First-principles data

Task: estimate the r2SCAN+rVV10 result for MnPtSe4 (space group P-1).
Answer: shear modulus (VRH average) 23.66 GPa, Hill Young's modulus E_H 59.80 GPa, largest normal-mode wavenumber at the simulation cell's Brillouin-zone center 278.9 cm^-1, largest local magnetic moment (spin contribution) 3.381 μ_B and Poisson's ratio (Voigt–Reuss–Hill average) 0.264

Task: estimate the GFN1-xTB (tight binding) result for Al4P2AsSb (space group I-42m).
Answer: shear modulus (VRH average) 29.67 GPa, Hill Young's modulus E_H 77.95 GPa, elastic stiffness constant C11 96.93 GPa, elastic stiffness constant C12 57.97 GPa, elastic stiffness constant C13 55.67 GPa and elastic stiffness constant C33 94.50 GPa

Q: What does PET-OMat-S (machine-learned potential) give for Co2NiIn3 (space group C2/m)?
A: The shear modulus (VRH average) is 24.93 GPa, the Hill Young's modulus E_H is 69.06 GPa, the Poisson's ratio (Voigt–Reuss–Hill average) is 0.385, the polycrystalline longitudinal sound velocity is 3.850 km s⁻¹, the v_t (polycrystal) is 1.664 km s⁻¹ and the Debye temperature Θ_D from the average sound velocity is 222.1 K.

Q: What does DFT (PBEsol) give for BeCdGeTe4 (space group I-4)?
A: The shear modulus (VRH average) is 19.21 GPa, the Hill Young's modulus E_H is 48.71 GPa, the elastic stiffness constant C11 is 49.65 GPa, the elastic stiffness constant C12 is 22.87 GPa and the elastic stiffness constant C13 is 29.29 GPa.

Task: estimate the EAM (force field) result for CoNi2Cu (space group R-3m).
Answer: shear modulus (VRH average) 74.51 GPa, Hill Young's modulus E_H 193.6 GPa, elastic stiffness constant C11 287.3 GPa, elastic stiffness constant C12 111.5 GPa, elastic stiffness constant C13 86.44 GPa and elastic stiffness constant C33 302.0 GPa

Q: What does EAM (force field) give for Al1 Ta1 W2 (space group P4_2/mmc)?
A: The shear modulus (VRH average) is 96.17 GPa, the Hill Young's modulus E_H is 254.1 GPa, the elastic stiffness constant C11 is 403.1 GPa, the elastic stiffness constant C12 is 138.9 GPa, the elastic stiffness constant C13 is 149.2 GPa and the elastic stiffness constant C33 is 453.2 GPa.

Task: estimate the PET-OMat-S (machine-learned potential) result for P6 Si1 Sn2 Zn3 (space group C2).
Answer: shear modulus (VRH average) 43.00 GPa, Hill Young's modulus E_H 107.2 GPa, Poisson's ratio (Voigt–Reuss–Hill average) 0.246, polycrystalline longitudinal sound velocity 5.576 km s⁻¹, v_t (polycrystal) 3.234 km s⁻¹ and Debye temperature Θ_D from the average sound velocity 382.6 K

Q: What does PET-MAD-S 1.6 (machine-learned potential) give for Hf3Ga5 (space group Pmmm)?
A: The shear modulus (VRH average) is 52.05 GPa, the Hill Young's modulus E_H is 132.1 GPa, the Poisson's ratio (Voigt–Reuss–Hill average) is 0.269, the polycrystalline longitudinal sound velocity is 3.962 km s⁻¹, the v_t (polycrystal) is 2.228 km s⁻¹ and the Debye temperature Θ_D from the average sound velocity is 284.3 K.

Q: What does MACE-MPA-0 (machine-learned potential) give for Fe2 Mn1 Pt1 (space group I4/mmm) (remark: not the ground state; doubtful: it relaxed to a cell whose proportions differ from the given one's by over 8%)?
A: The shear modulus (VRH average) is 76.01 GPa, the Hill Young's modulus E_H is 194.7 GPa, the elastic stiffness constant C11 is 296.6 GPa, the elastic stiffness constant C12 is 140.5 GPa, the elastic stiffness constant C13 is 126.5 GPa and the elastic stiffness constant C33 is 128.3 GPa.

Q: What does DFT (PBEsol) give for SrCaMgAsSb (space group Cmc21)?
A: The shear modulus (VRH average) is 24.53 GPa, the Hill Young's modulus E_H is 61.11 GPa, the Poisson's ratio (Voigt–Reuss–Hill average) is 0.245, the polycrystalline longitudinal sound velocity is 4.252 km s⁻¹ and the v_t (polycrystal) is 2.469 km s⁻¹.

Q: What does PET-MAD-S 1.6 (machine-learned potential) give for ordered Sn0.5Ge0.5Pb3 (space group P3m1)?
A: The shear modulus (VRH average) is 12.68 GPa, the Hill Young's modulus E_H is 33.90 GPa, the elastic stiffness constant C11 is 52.75 GPa, the elastic stiffness constant C12 is 27.13 GPa, the elastic stiffness constant C13 is 22.69 GPa and the elastic stiffness constant C33 is 61.41 GPa.

Q: What does PET-MAD-S 1.6 (machine-learned potential) give for As3 B7 P2 Sb2 (space group R3m)?
A: The shear modulus (VRH average) is 111.6 GPa, the Hill Young's modulus E_H is 261.7 GPa, the elastic stiffness constant C11 is 292.3 GPa, the elastic stiffness constant C12 is 61.17 GPa, the elastic stiffness constant C13 is 40.51 GPa and the elastic stiffness constant C33 is 329.5 GPa.

Task: estimate the DFT (PBEsol) result for As1 Ba2 Cl1 (space group R-3m).
Answer: shear modulus (VRH average) 16.23 GPa, Hill Young's modulus E_H 40.89 GPa, elastic stiffness constant C11 56.93 GPa, elastic stiffness constant C12 18.88 GPa and elastic stiffness constant C13 19.80 GPa

Task: estimate the DFT (PBEsol) result for Pb3 S1 Se3 Sn1 (space group Cm).
Answer: shear modulus (VRH average) 30.63 GPa, Hill Young's modulus E_H 77.50 GPa, Poisson's ratio (Voigt–Reuss–Hill average) 0.265, polycrystalline longitudinal sound velocity 3.526 km s⁻¹, v_t (polycrystal) 1.994 km s⁻¹ and Debye temperature Θ_D from the average sound velocity 219.5 K

Q: What does PET-OMAD-S (machine-learned potential) give for As1 Mg1 P7 Sr4 (space group Cm)?
A: The shear modulus (VRH average) is 32.41 GPa, the Hill Young's modulus E_H is 79.51 GPa, the largest normal-mode wavenumber at the simulation cell's Brillouin-zone center is 471.9 cm^-1, the energy relative to the composition-weighted average of Sr5AsP7 and Mg5AsP7 in their Cm forms is 5.612 meV atom⁻¹, the Poisson's ratio (Voigt–Reuss–Hill average) is 0.227 and the polycrystalline longitudinal sound velocity is 5.108 km s⁻¹.

Q: What does PET-MAD-S 1.6 (machine-learned potential) give for YScN2 (space group R3m)?
A: The shear modulus (VRH average) is 133.8 GPa, the Hill Young's modulus E_H is 315.6 GPa, the elastic stiffness constant C11 is 333.8 GPa, the elastic stiffness constant C12 is 78.20 GPa, the elastic stiffness constant C13 is 73.48 GPa and the elastic stiffness constant C33 is 357.9 GPa.